Formula, Space group, Case, Method, Remark, Result
Sb2Te3, -, "antimony recoil atom, tetradymite structure, primary knock-on atom coordinated by 6 Te, 140-atom simulation cell at 0 K with the r2SCAN+rVV10 lattice, Miller-Bravais recoil direction [-1 0.13 0.87 0.07], 18° from the nearest bond direction, straight-line path passing 0.9 Å from the Te atom 2.8 Å ahead, single 32.6 eV recoil event", HSE06 on r²SCAN geometries, not checked against measurements, "highest potential energy of any trajectory frame, referenced to the ideal crystal 17.59 eV"
gas-phase dissociative ionization e⁻ + ScCl2(OSiMe3) → ScCl2 + OSiMe3⁺ (rearranged) + 2 e⁻, -, -, PBE0-D3(BJ)//ωB97X-D3(BJ), not checked against measurements, 0 K thermochemical threshold energy 11.80 eV
OsAl, Pm-3m, "He migration by the interstitial mechanism, at the highest saddle for diffusion in three dimensions, He next to 1 Os and 2 Al", r2SCAN meta-GGA, "rough, from a coarse k-mesh", relaxation volume 7.9 Å3
clean Cu(111), -, "reaction Ta(NMe2)5 → Ta(NMe2)4* + NMe2* (dissociative adsorption), cell cross-section 0.88 nm² parallel to the surface", RPBE//r²SCAN+rVV10, not checked against measurements, adsorption energy before reaction (negative if bound) 0.78 eV; ΔE_rxn from the separated reactants to the product 2.28 eV